Computed values

DFT-r2SCAN run on Nd₂O₂(O₂) (C2/m, No. 12) finished: density = 6.70 g/cm³, energy above competing phases = -59 meV/atom
DFT-r2SCAN run on TiNi₂B₂ (I4/mmm, No. 139) finished: density = 6.62 g/cm³, energy above competing phases = 103 meV/atom, cohesive energy = 5.89 eV/atom, states at Fermi level = 0.58 per eV per atom
DFT-r2SCAN run on In₃AlF₆ (Immm, No. 71) finished: density = 4.53 g/cm³, energy above competing phases = 83 meV/atom, cohesive energy = 4.19 eV/atom
r2SCAN+rVV10 run on Ba₃AlS₄Cl (Pnma, No. 62) finished: density = 4.06 g/cm³, energy above competing phases = -37 meV/atom, cohesive energy = 5.01 eV/atom